formula, symmetry, case, theory, result
rhombohedral NdAlH6(11-20) slab, R-3m, 6.3 Å film, PBEsol+SOC, highest spin moment of any atom 2.827 Bohr magnetons
TiMnO4, I-4m2, -, r2SCAN-L, highest spin moment of any atom 2.702 Bohr magnetons
rhombohedral neptunyl fluoride, R-3m, "freestanding sheet, 2 layers", rev-vdW-DF2, highest spin moment of any atom 1.089 Bohr magnetons
monoclinic europium(II) iodide(001) slab, -, 7.7 Å film, PBEsol+SOC, highest spin moment of any atom 6.665 Bohr magnetons; magnitude of the largest atomic orbital magnetic moment 0.050 Bohr magnetons